Simulation summary

Compound; Symmetry; Theory; Energy of formation [eV per atom]
monoclinic La3Cu2In3; #12; r²SCAN+rVV10; -0.47